formula, symmetry, case, theory, remark, ΔE_f [eV]
LiCsSeO₄, F4̄3m, "neutral Se-site vacancy, 56-atom simulation cell, with respect to the elemental phases", DFT-r2SCAN, doubtful: the cell's symmetry or starting geometry may have kept it from a lower structure, 11.17
Pd₈Rh, I4/mmm, "neutral Rh on the Pd site (next to 10 Pd and 2 Rh), 27-atom cell, Rh-rich growth conditions", PET-MAD-S 1.6 (machine-learned potential), -, 0.11
Ta3NbMoS10, R3m, "neutral S vacancy (site 4 of 10), 45-atom cell, from the pure elements", DFT (LDA), doubtful: it includes the strain energy of another functional's geometry, 3.15
SnIn₃Ag₁₀Sb₂, Pm, "neutral In-site vacancy (next to 12 Ag), 32-atom simulation cell, with respect to the elemental phases", DFT-PBEsol, doubtful: a label or description may not fit the structure that was computed, 0.64
Hg₃S₂F₂, I2₁3, "neutral Hg-site vacancy, 28-atom simulation cell, with respect to the elemental phases", DFT-HSE06, "doubtful: the cell, or its vacuum, may be too small for this result", 1.79
Zr₃Li, I4/mmm, "neutral Li-site vacancy, 32-atom cell, Zr-rich growth conditions", DFT-PBEsol, -, 2.30
Cu2SnBr6, -, "neutral Sn-on-Cu antisite in a sheet, 36-atom cell, from the pure elements", DFT-PBEsol, -, -0.71
Mg2SnZnO4, Pm, "neutral O vacancy (next to 1 Mg, 2 Sn and 1 Zn), 32-atom cell, from the pure elements", DFT-HSE06, -, 3.99
TaHf₂Ge₂, P4/mbm, "neutral Ge-site vacancy, 30-atom simulation cell, with respect to the elemental phases", DFT-PBEsol, -, 3.54
Cd₄SeTe₃, Pm, "neutral Cd on the Te site (site 3 of 6), 32-atom simulation cell, with respect to the elemental phases", rMS-RPBEl, doubtful: it includes the strain energy of another functional's geometry, 2.82
PdCaO₃, P6₃22, "neutral Pd-site vacancy, 30-atom simulation cell, with respect to the elemental phases", MACE-MPA-0 (machine-learned potential), -, 3.62
CuPdSc₂, Fm3̄m, "neutral O at an interstitial site, 32-atom simulation cell, with respect to the elemental phases", DFT-r2SCAN, -, -4.09
Zn₂CaSrAs₃, P1̄, "neutral Ca on the Sr site, 28-atom simulation cell, with respect to the elemental phases", DFT-PBEsol, -, 0.16
AlNi₂Nb, P6₃/mmc, "neutral Al-site vacancy, 32-atom simulation cell, with respect to the elemental phases", r²SCAN+rVV10, -, 3.45
InAu₅Mn, P4/mmm, "neutral In-site vacancy, 28-atom simulation cell, with respect to the elemental phases", SOGGA, doubtful: it includes the strain energy of another functional's geometry, 2.04
Ru₂Ba₃LiO₉, P3̄m1, "neutral Li self-interstitial, 30-atom simulation cell, with respect to the elemental phases", DFT-r2SCAN, -, -1.43
PtSTe, C2/m, "neutral Pt-site vacancy, 36-atom simulation cell, with respect to the elemental phases", rVV10, -, 2.19
YLa₆S₈, I4/mmm, "neutral Y on the La site, 30-atom simulation cell, with respect to the elemental phases", PET-OMat-S (machine-learned potential), -, 0.37
Ti₃GeO₈, P4̄m2, "neutral O self-interstitial, 48-atom simulation cell, with respect to the elemental phases", r²SCAN+D3(BJ), -, 1.22
Zn₈Mg₃Ca, Cm, "neutral Mg-site vacancy (next to 4 Mg and 12 Zn), 36-atom simulation cell, with respect to the elemental phases", DFT-HSE06, doubtful: it includes the strain energy of another functional's geometry, 1.00
AgRbBr₃, I4/m, "neutral O at an interstitial site, 30-atom simulation cell, with respect to the elemental phases", DFT-PBEsol, -, 0.71
CsAsH, C2/m, "neutral As-site vacancy, 54-atom simulation cell, with respect to the elemental phases", MACE-MPA-0 (machine-learned potential), doubtful: it relaxed to a cell whose proportions differ from the given one's by over 8%, 1.21
Al₇Ni₂Co₅, C2/m, "neutral Co on the Ni site, 28-atom simulation cell, with respect to the elemental phases", WC, doubtful: it includes the strain energy of another functional's geometry, 0.04
Ga₂CuPtCa, I4̄m2, "neutral Cu on the Ga site, 25-atom simulation cell, with respect to the elemental phases", PET-OMAD-S (machine-learned potential), -, 0.91
Pb6SnSe4Te3, Cm, "neutral Te-on-Se antisite (site 2 of 4), 42-atom cell, from the pure elements", DFT-PBEsol, -, 0.36
Ga₃Rh₂Ru, P3̄m1, "neutral Ru-site vacancy, 36-atom simulation cell, with respect to the elemental phases", r²SCAN+D3(BJ), doubtful: it includes the strain energy of another functional's geometry, 0.96
Pt₃Sn₂SSe₉, P3m1, "neutral Se-site vacancy (site 3 of 9), 45-atom simulation cell, with respect to the elemental phases", r²SCAN+rVV10, doubtful: it includes the strain energy of another functional's geometry, 2.24
Rh₈Cr, I4/mmm, "neutral Cr on the Rh site (next to 2 Cr and 10 Rh), 27-atom cell, Rh-rich growth conditions", DFT-r2SCAN, "doubtful: the cells may differ in a second way, such as a distortion that only some of them made, so their differences needn't come from the stated change", -0.78
GaPdLaN, P4/nmm, "neutral N-site vacancy, 32-atom simulation cell, with respect to the elemental phases", DFT-HSE06, doubtful: it includes the strain energy of another functional's geometry, 2.12
Ti2V8GeSi5, P1, "neutral Ti-on-V antisite (site 4 of 4), 32-atom cell, from the pure elements", DFT (LDA), doubtful: it includes the strain energy of another functional's geometry, -0.46
CaB2NbO6, R-3, "neutral Nb vacancy, 40-atom cell, from the pure elements", SCAN, doubtful: it includes the strain energy of another functional's geometry, 5.27
RhHfP, P31m, "neutral Rh on the Hf site, 27-atom simulation cell, with respect to the elemental phases", rSCAN, doubtful: it includes the strain energy of another functional's geometry, 2.44